1. orthorhombic TlKSeS (Ima2): DFT-LDA (remark: doubtful: it includes the strain energy of another functional's geometry) energy of mixing from KTlSe2 and KTlS2 in the I4/mcm structure 5.705 meV/atom